Relaxed structures from a DFT study of interstitial As at the Frank partial of interstitial type in Si (Fd-3m)

They can include metastable forms and reference structures, such as a clean host or a free molecule. Learned potentials proposed many of the starting structures, and made any amorphous part.

The defect in the dipole's cell (AsSi624, charge +1), relaxed in r2SCAN:
625
Lattice="20.0514 -20.3168 -0.0005 20.2121 20.3168 -0.0013 0 0 15.3992" pbc="T T T"
Si 25.355 -12.412 0.022
Si 18.654 -9.753 0.023
Si 14.125 -9.135 0.013
Si 20.902 -9.013 0.042
Si 14.138 -6.748 0.049
Si 29.935 4.311 0.029
Si 29.973 6.675 0.003
Si 25.578 6.813 0.035
Si 18.804 9.02 0.035
Si 25.587 9.206 0.001
Si 21.051 9.774 0.014
Si 14.335 12.388 0.018
Si 25.37 -10.073 0.06
Si 27.656 -9.556 0.105
Si 27.656 -7.18 0.124
Si 20.924 -6.663 0.08
Si 23.204 -5.985 0.099
Si 16.375 -5.887 0.07
Si 23.245 -3.608 0.136
Si 16.387 -3.509 0.119
Si 11.799 -2.8 0.123
Si 18.667 -2.735 0.127
Si 21.069 2.75 0.113
Si 27.94 2.834 0.087
Si 23.36 3.529 0.092
Si 16.464 3.6 0.136
Si 23.351 5.915 0.055
Si 16.506 5.975 0.096
Si 9.781 6.544 0.132
Si 18.785 6.668 0.073
Si 12.049 7.119 0.118
Si 12.047 9.495 0.103
Si 14.326 10.044 0.056
Si 29.938 -6.669 0.159
Si 29.96 -4.307 0.235
Si 25.533 -2.911 0.163
Si 18.722 -0.364 0.187
Si 21.002 0.377 0.182
Si 14.176 2.888 0.165
Si 9.76 4.151 0.177
Si 25.534 -0.485 0.271
Si 14.178 0.471 0.278
Si 11.913 -0.292 0.428
Si 27.809 0.247 0.412
Si 8.28 -1.328 1.472
Si 5.991 -1.129 1.595
Si 33.646 1.165 1.593
Si 31.352 1.359 1.553
Si 19.702 -19.144 1.739
Si 35.833 -1.945 1.748
Si 33.734 -1.098 1.686
Si 5.934 1.131 1.651
Si 3.821 1.954 1.737
Si 37.763 1.985 1.716
Si 22.052 18.356 1.725
Si 19.9 19.162 1.742
Si 17.567 -15.99 1.848
Si 6.374 -4.745 1.845
Si 8.495 -3.618 1.844
Si 19.922 15.219 1.848
Si 22.113 16.017 1.831
Si 24.113 -16.067 1.87
Si 19.76 -15.203 1.861
Si 26.442 -13.266 1.945
Si 13.087 -13.181 1.878
Si 19.757 -12.872 1.902
Si 15.271 -12.214 1.896
Si 21.991 -12.15 1.922
Si 15.278 -9.857 1.931
Si 10.809 -9.535 1.904
Si 10.854 -7.162 1.895
Si 33.332 -4.747 1.898
Si 35.62 -4.248 1.871
Si 31.189 3.677 1.868
Si 6.359 4.729 1.9
Si 33.31 4.807 1.855
Si 28.821 7.289 1.925
Si 22.202 9.034 1.941
Si 28.878 9.656 1.913
Si 24.425 9.903 1.923
Si 17.702 12.155 1.913
Si 24.427 12.261 1.887
Si 19.934 12.887 1.893
Si 13.255 13.241 1.947
Si 26.606 13.248 1.871
Si 28.745 -10.468 2.032
Si 22.012 -9.815 1.962
Si 24.288 -9.197 1.985
Si 17.507 -9.01 1.95
Si 24.308 -6.835 2.02
Si 17.522 -6.65 1.99
Si 26.59 -6.228 2.044
Si 12.979 -6.011 1.976
Si 19.785 -5.882 2.007
Si 12.968 -3.58 2.038
Si 19.816 -3.519 2.047
Si 24.489 2.746 2.037
Si 19.907 3.529 2.037
Si 26.748 3.607 2.007
Si 19.931 5.893 2
Si 26.731 6.062 1.961
Si 13.119 6.187 2.045
Si 22.194 6.669 1.979
Si 15.397 6.817 2.018
Si 8.696 7.473 2.042
Si 15.416 9.181 1.982
Si 17.688 9.818 1.956
Si 10.967 10.39 2.042
Si 31.018 -7.562 2.062
Si 26.623 -3.82 2.078
Si 28.902 -3.197 2.133
Si 22.105 -2.793 2.062
Si 15.231 -2.73 2.05
Si 22.135 -0.416 2.115
Si 17.578 0.423 2.118
Si 17.614 2.798 2.06
Si 10.797 3.147 2.136
Si 13.079 3.786 2.081
Si 15.31 -0.338 2.175
Si 24.403 0.346 2.163
Si 28.817 -0.748 2.425
Si 10.873 0.715 2.429
Si 8.812 -0.061 3.334
Si 30.838 0.065 3.379
Si 5.005 -1.912 3.541
Si 34.638 1.954 3.538
Si 32.52 -1.589 3.594
Si 2.844 -1.154 3.645
Si 36.788 1.176 3.647
Si 7.133 1.596 3.572
Si 20.723 -18.343 3.672
Si 36.828 -1.137 3.671
Si 2.811 1.157 3.658
Si 18.911 18.356 3.684
Si 20.831 -16.003 3.779
Si 23.048 -15.269 3.799
Si 16.469 -15.217 3.773
Si 23.079 -12.957 3.842
Si 16.436 -12.895 3.813
Si 18.648 -12.095 3.829
Si 11.958 -10.206 3.823
Si 7.564 -7.665 3.807
Si 9.704 -6.513 3.809
Si 5.165 -4.197 3.757
Si 9.721 -4.127 3.793
Si 32.245 -3.881 3.814
Si 7.443 3.875 3.821
Si 29.966 4.197 3.807
Si 34.513 4.245 3.764
Si 29.991 6.592 3.811
Si 32.126 7.748 3.802
Si 27.73 10.293 3.833
Si 21.046 12.115 3.822
Si 23.253 12.936 3.803
Si 16.616 12.953 3.84
Si 16.64 15.268 3.796
Si 23.211 15.256 3.762
Si 18.851 16.013 3.774
Si 25.359 -12.406 3.87
Si 25.374 -10.065 3.907
Si 18.652 -9.755 3.87
Si 14.121 -9.147 3.857
Si 20.901 -9.013 3.889
Si 14.136 -6.757 3.895
Si 20.923 -6.663 3.927
Si 23.203 -5.982 3.946
Si 16.372 -5.892 3.918
Si 23.34 5.914 3.912
Si 16.507 5.974 3.946
Si 18.786 6.667 3.923
Si 25.571 6.796 3.884
Si 18.803 9.02 3.884
Si 25.583 9.195 3.85
Si 21.05 9.772 3.863
Si 14.329 10.04 3.907
Si 14.342 12.385 3.87
Si 27.66 -9.546 3.95
Si 27.656 -7.165 3.964
Si 29.922 -6.595 3.977
Si 29.938 -4.196 4.018
Si 23.242 -3.606 3.984
Si 16.385 -3.514 3.967
Si 25.528 -2.902 4.007
Si 11.799 -2.801 3.973
Si 18.663 -2.738 3.975
Si 18.715 -0.366 4.035
Si 20.989 0.376 4.03
Si 21.052 2.749 3.971
Si 27.907 2.829 3.952
Si 14.179 2.888 4.016
Si 23.331 3.531 3.958
Si 16.469 3.599 3.986
Si 9.758 4.149 4.026
Si 9.781 6.541 3.981
Si 12.051 7.107 3.969
Si 12.052 9.478 3.953
Si 25.515 -0.477 4.117
Si 14.18 0.471 4.129
Si 11.915 -0.292 4.278
Si 27.77 0.293 4.255
Si 8.276 -1.326 5.319
Si 31.371 1.383 5.303
Si 5.987 -1.128 5.445
Si 33.656 1.157 5.439
Si 33.715 -1.106 5.521
Si 5.927 1.131 5.502
Si 19.724 -19.145 5.602
Si 35.822 -1.946 5.593
Si 3.812 1.953 5.588
Si 37.792 1.986 5.584
Si 22.062 18.354 5.587
Si 19.912 19.161 5.608
Si 24.113 -16.068 5.722
Si 17.563 -15.989 5.688
Si 19.757 -15.202 5.705
Si 13.088 -13.183 5.719
Si 19.757 -12.872 5.748
Si 15.271 -12.215 5.74
Si 10.811 -9.547 5.744
Si 10.855 -7.17 5.739
Si 6.37 -4.738 5.693
Si 33.328 -4.745 5.738
Si 35.619 -4.25 5.715
Si 8.493 -3.615 5.692
Si 31.195 3.679 5.702
Si 6.358 4.728 5.749
Si 33.313 4.808 5.695
Si 28.844 7.239 5.744
Si 28.889 9.622 5.744
Si 24.422 12.269 5.73
Si 19.937 12.885 5.746
Si 26.6 13.258 5.718
Si 19.927 15.217 5.703
Si 22.118 16.014 5.686
Si 26.44 -13.267 5.793
Si 21.99 -12.151 5.769
Si 15.277 -9.859 5.777
Si 22.01 -9.817 5.81
Si 24.286 -9.2 5.833
Si 17.506 -9.012 5.797
Si 17.52 -6.652 5.838
Si 12.98 -6.016 5.823
Si 26.731 6.06 5.814
Si 22.189 6.671 5.834
Si 22.198 9.037 5.793
Si 15.418 9.179 5.833
Si 17.69 9.815 5.809
Si 24.417 9.913 5.764
Si 17.705 12.151 5.769
Si 13.252 13.242 5.79
Si 28.743 -10.469 5.876
Si 31.011 -7.553 5.867
Si 24.304 -6.838 5.866
Si 26.585 -6.232 5.889
Si 19.782 -5.885 5.855
Si 26.615 -3.825 5.918
Si 12.969 -3.583 5.887
Si 19.811 -3.522 5.895
Si 22.098 -2.797 5.91
Si 15.232 -2.731 5.9
Si 24.482 2.743 5.893
Si 17.614 2.797 5.917
Si 19.906 3.529 5.898
Si 26.74 3.609 5.868
Si 13.079 3.785 5.932
Si 19.928 5.894 5.854
Si 13.119 6.186 5.898
Si 15.398 6.816 5.869
Si 8.695 7.472 5.889
Si 10.963 10.395 5.869
Si 28.893 -3.192 5.966
Si 22.117 -0.419 5.963
Si 15.312 -0.339 6.027
Si 24.374 0.342 6.006
Si 17.582 0.422 5.973
Si 10.796 3.147 5.985
Si 28.787 -0.739 6.247
Si 10.872 0.715 6.278
Si 30.829 0.086 7.118
Si 8.812 -0.062 7.182
Si 5.011 -1.912 7.396
Si 32.485 -1.59 7.421
Si 7.134 1.597 7.42
Si 34.634 1.96 7.382
Si 20.725 -18.343 7.538
Si 2.854 -1.153 7.502
Si 36.804 -1.138 7.522
Si 2.814 1.158 7.518
Si 36.782 1.176 7.499
Si 18.894 18.356 7.539
Si 20.822 -16.003 7.629
Si 23.041 -15.272 7.649
Si 16.478 -15.214 7.617
Si 7.567 -7.664 7.642
Si 5.167 -4.199 7.611
Si 9.722 -4.125 7.638
Si 34.524 4.253 7.603
Si 32.136 7.754 7.645
Si 16.635 15.271 7.644
Si 23.214 15.252 7.617
Si 18.848 16.013 7.624
Si 23.073 -12.961 7.691
Si 16.439 -12.893 7.657
Si 25.353 -12.414 7.718
Si 18.65 -12.095 7.676
Si 11.961 -10.2 7.669
Si 18.651 -9.756 7.717
Si 14.124 -9.145 7.705
Si 20.898 -9.018 7.737
Si 14.138 -6.755 7.744
Si 9.705 -6.51 7.65
Si 32.236 -3.89 7.655
Si 7.444 3.876 7.671
Si 29.983 4.195 7.656
Si 30.003 6.596 7.656
Si 25.565 6.836 7.717
Si 18.803 9.02 7.738
Si 25.58 9.221 7.688
Si 21.049 9.774 7.716
Si 27.738 10.294 7.66
Si 21.048 12.116 7.676
Si 14.337 12.385 7.716
Si 23.257 12.931 7.657
Si 16.612 12.955 7.69
Si 25.366 -10.076 7.754
Si 27.652 -9.56 7.797
Si 27.645 -7.185 7.807
Si 20.917 -6.669 7.775
Si 29.923 -6.653 7.795
Si 23.194 -5.995 7.794
Si 16.374 -5.891 7.767
Si 29.941 -4.285 7.801
Si 23.229 -3.619 7.831
Si 16.387 -3.512 7.818
Si 11.8 -2.799 7.82
Si 18.666 -2.737 7.826
Si 21.065 2.75 7.83
Si 27.917 2.827 7.801
Si 23.352 3.533 7.823
Si 16.464 3.6 7.837
Si 23.346 5.92 7.763
Si 16.506 5.975 7.798
Si 9.781 6.544 7.83
Si 18.784 6.668 7.776
Si 12.048 7.119 7.816
Si 12.046 9.496 7.797
Si 14.326 10.041 7.755
Si 25.514 -2.934 7.853
Si 18.724 -0.365 7.892
Si 21.004 0.376 7.893
Si 14.176 2.888 7.866
Si 9.759 4.15 7.876
Si 25.472 -0.508 7.951
Si 14.179 0.471 7.979
Si 11.914 -0.292 8.127
Si 27.706 0.247 8.077
Si 31.376 1.415 9.039
Si 8.283 -1.328 9.17
Si 5.995 -1.128 9.296
Si 33.677 -1.094 9.348
Si 33.651 1.169 9.284
Si 5.936 1.131 9.353
Si 3.823 1.954 9.44
Si 37.763 1.985 9.448
Si 22.057 18.355 9.436
Si 19.703 -19.144 9.46
Si 17.551 -15.989 9.543
Si 6.376 -4.747 9.542
Si 8.497 -3.619 9.542
Si 35.794 -1.939 9.451
Si 33.338 4.822 9.535
Si 22.115 16.015 9.536
Si 19.906 19.162 9.458
Si 24.112 -16.066 9.571
Si 19.748 -15.207 9.558
Si 26.44 -13.265 9.644
Si 13.102 -13.165 9.563
Si 19.746 -12.878 9.6
Si 15.284 -12.207 9.586
Si 21.981 -12.162 9.62
Si 15.283 -9.85 9.626
Si 10.817 -9.529 9.588
Si 17.511 -9.008 9.646
Si 10.855 -7.158 9.585
Si 33.323 -4.75 9.579
Si 35.611 -4.246 9.564
Si 31.219 3.715 9.571
Si 6.358 4.729 9.599
Si 26.731 6.127 9.636
Si 28.861 7.283 9.58
Si 22.201 9.038 9.643
Si 28.888 9.652 9.582
Si 24.425 9.906 9.62
Si 17.701 12.156 9.62
Si 24.429 12.262 9.585
Si 19.934 12.887 9.597
Si 13.247 13.238 9.639
Si 26.609 13.246 9.566
Si 19.922 15.219 9.555
Si 28.741 -10.468 9.727
Si 21.996 -9.832 9.66
Si 24.27 -9.225 9.682
Si 31.003 -7.542 9.727
Si 24.278 -6.872 9.715
Si 17.524 -6.647 9.688
Si 26.554 -6.288 9.738
Si 12.983 -6.008 9.671
Si 19.786 -5.882 9.706
Si 12.969 -3.578 9.735
Si 19.818 -3.517 9.747
Si 28.872 -3.411 9.74
Si 15.233 -2.729 9.749
Si 19.902 3.53 9.745
Si 26.77 3.71 9.667
Si 19.93 5.894 9.704
Si 13.117 6.192 9.745
Si 22.191 6.675 9.683
Si 15.396 6.819 9.719
Si 8.695 7.473 9.74
Si 15.415 9.182 9.683
Si 17.687 9.818 9.66
Si 10.96 10.404 9.725
Si 26.57 -3.903 9.762
Si 22.108 -2.797 9.764
Si 22.15 -0.414 9.828
Si 17.58 0.423 9.822
Si 17.611 2.798 9.765
Si 24.527 2.753 9.761
Si 10.796 3.148 9.835
Si 13.078 3.789 9.781
Si 28.641 -1.077 9.933
Si 15.311 -0.337 9.876
Si 24.43 0.341 9.881
Si 10.874 0.715 10.127
As 30.652 -0.114 10.643
Si 8.816 -0.063 11.033
Si 5.014 -1.916 11.242
Si 32.507 -1.622 11.275
Si 2.857 -1.154 11.348
Si 7.139 1.597 11.272
Si 34.571 1.968 11.255
Si 20.73 -18.342 11.382
Si 36.794 -1.129 11.37
Si 2.818 1.157 11.364
Si 36.734 1.184 11.361
Si 18.886 18.361 11.385
Si 20.823 -16.003 11.478
Si 23.042 -15.271 11.499
Si 16.464 -15.215 11.475
Si 23.072 -12.96 11.542
Si 16.43 -12.892 11.515
Si 18.643 -12.099 11.529
Si 11.991 -10.129 11.518
Si 7.571 -7.671 11.497
Si 9.708 -6.515 11.504
Si 5.17 -4.203 11.458
Si 9.723 -4.129 11.49
Si 32.221 -3.916 11.501
Si 7.444 3.877 11.521
Si 34.5 4.263 11.472
Si 30.16 4.494 11.54
Si 30.089 6.802 11.504
Si 32.211 7.856 11.498
Si 25.588 9.205 11.548
Si 27.744 10.284 11.518
Si 21.048 12.116 11.524
Si 23.258 12.931 11.506
Si 16.607 12.962 11.541
Si 16.624 15.281 11.499
Si 23.215 15.252 11.465
Si 18.84 16.017 11.474
Si 25.354 -12.413 11.57
Si 25.366 -10.074 11.607
Si 18.645 -9.76 11.57
Si 14.149 -9.108 11.556
Si 20.892 -9.026 11.589
Si 14.149 -6.73 11.594
Si 20.91 -6.679 11.629
Si 23.186 -6.017 11.648
Si 16.384 -5.878 11.618
Si 28.124 3.34 11.568
Si 23.349 5.92 11.61
Si 16.505 5.976 11.647
Si 18.784 6.669 11.625
Si 25.578 6.812 11.581
Si 18.804 9.021 11.586
Si 12.045 9.496 11.648
Si 21.05 9.775 11.565
Si 14.324 10.044 11.606
Si 14.334 12.389 11.568
Si 27.654 -9.56 11.652
Si 27.645 -7.184 11.665
Si 29.919 -6.634 11.674
Si 29.919 -4.255 11.713
Si 23.22 -3.649 11.685
Si 16.392 -3.503 11.667
Si 25.502 -2.984 11.711
Si 11.8 -2.801 11.671
Si 18.671 -2.732 11.676
Si 18.723 -0.362 11.738
Si 21.001 0.379 11.737
Si 21.06 2.751 11.671
Si 14.175 2.889 11.715
Si 23.343 3.536 11.658
Si 16.464 3.601 11.686
Si 9.759 4.152 11.726
Si 9.78 6.544 11.681
Si 12.048 7.119 11.666
Si 25.492 -0.577 11.844
Si 14.179 0.472 11.829
Si 11.915 -0.292 11.977
Si 29.317 1.363 12.004
Si 27.83 -0.421 12.073
Si 8.283 -1.329 13.02
Si 5.995 -1.13 13.145
Si 33.468 1.2 13.105
Si 33.616 -1.061 13.229
Si 5.936 1.13 13.201
Si 19.71 -19.144 13.3
Si 35.747 -1.911 13.276
Si 3.823 1.954 13.288
Si 37.772 1.985 13.284
Si 22.06 18.354 13.28
Si 19.911 19.163 13.299
Si 24.113 -16.066 13.421
Si 17.554 -15.99 13.392
Si 19.75 -15.204 13.407
Si 13.119 -13.103 13.439
Si 10.819 -9.531 13.448
Si 10.857 -7.159 13.443
Si 6.376 -4.748 13.392
Si 33.311 -4.742 13.447
Si 35.594 -4.224 13.413
Si 8.497 -3.62 13.392
Si 31.202 1.652 13.395
Si 6.359 4.729 13.449
Si 33.385 4.906 13.434
Si 28.861 7.282 13.449
Si 24.429 12.262 13.435
Si 19.934 12.888 13.445
Si 26.609 13.246 13.417
Si 19.922 15.22 13.402
Si 22.116 16.014 13.384
Si 26.44 -13.266 13.495
Si 19.75 -12.874 13.451
Si 15.298 -12.177 13.451
Si 21.985 -12.156 13.471
Si 15.291 -9.829 13.484
Si 22.004 -9.823 13.512
Si 24.281 -9.211 13.536
Si 17.517 -8.997 13.502
Si 17.527 -6.639 13.541
Si 12.983 -6.009 13.524
Si 26.802 3.65 13.549
Si 31.242 3.937 13.548
Si 26.747 6.091 13.511
Si 22.193 6.673 13.531
Si 22.202 9.037 13.492
Si 15.415 9.182 13.532
Si 28.889 9.651 13.451
Si 17.687 9.818 13.507
Si 24.426 9.905 13.471
Si 17.702 12.155 13.466
Si 13.246 13.243 13.492
Si 28.742 -10.469 13.581
Si 31.006 -7.547 13.59
Si 24.298 -6.853 13.572
Si 26.581 -6.258 13.599
Si 19.788 -5.878 13.558
Si 26.611 -3.859 13.638
Si 12.97 -3.578 13.587
Si 19.82 -3.515 13.598
Si 22.109 -2.796 13.613
Si 15.234 -2.729 13.6
Si 24.532 2.747 13.562
Si 17.612 2.798 13.613
Si 19.903 3.53 13.591
Si 13.077 3.789 13.631
Si 19.93 5.894 13.551
Si 13.117 6.192 13.595
Si 15.396 6.819 13.568
Si 8.695 7.473 13.592
Si 10.961 10.4 13.579
Si 22.143 -0.414 13.664
Si 15.311 -0.337 13.726
Si 24.416 0.343 13.722
Si 17.581 0.424 13.67
Si 10.796 3.148 13.685
Si 28.927 -3.383 13.758
Si 10.873 0.715 13.978
Si 28.873 -1.045 14.13
Si 8.814 -0.063 14.883
Si 30.825 0.045 15.025
Si 34.558 1.957 15.047
Si 5.013 -1.916 15.091
Si 7.138 1.597 15.121
Si 20.731 -18.343 15.226
Si 32.51 -1.595 15.186
Si 2.855 -1.154 15.194
Si 36.785 -1.132 15.201
Si 2.819 1.157 15.21
Si 36.726 1.183 15.179
Si 18.879 18.362 15.217
Si 20.824 -16.003 15.327
Si 23.043 -15.271 15.348
Si 16.484 -15.216 15.333
Si 5.17 -4.203 15.307
Si 9.722 -4.127 15.342
Si 34.532 4.249 15.335
Si 16.624 15.281 15.337
Si 23.215 15.251 15.314
Si 18.84 16.018 15.319
Si 23.074 -12.959 15.392
Si 16.44 -12.892 15.37
Si 18.651 -12.093 15.383
Si 11.96 -10.183 15.38
Si 7.568 -7.666 15.352
Si 9.706 -6.512 15.358
Si 32.239 -3.894 15.377
Si 7.445 3.876 15.371
Si 32.133 7.778 15.366
Si 27.739 10.292 15.377
Si 21.049 12.116 15.372
Si 23.258 12.93 15.356
Si 16.608 12.963 15.384
